DFT results

HSE06 gives an O<sub>i</sub> center in MgO (Fm-3m) (charge -1, spin 1/2, about D3d symmetry, nucleus: Mg with 6 O at 1.85 to 2.25 Å, 1.85 Å from the atom with the most spin, mean of 6 alike) (remark: this charge is never the stable one) a ²⁵Mg nuclear quadrupole coupling constant of -18.7 MHz, an EFG asymmetry parameter η of 0.00, a Voronoi atomic spin population ρ of -0.003 electrons, a s-projected spin magnetization within the atom's PAW sphere of -0.001 electrons and a p contribution to the site's PAW-sphere spin magnetisation of -0.001 electrons.